Computed values

The (10-10) face of InAlO3 (P63/mmc, no. 194) (8.5 Å film) was studied in r2SCAN+rVV10, where its ionization energy equals 5.94 eV.